First-principles data

According to r2SCAN, La5Pt2Sn (space group I4/mcm) has a principal component of the electric field gradient at the tin site of -3.79 ×10²¹ V/m² and an EFG asymmetry parameter η at the Sn site of 0.00.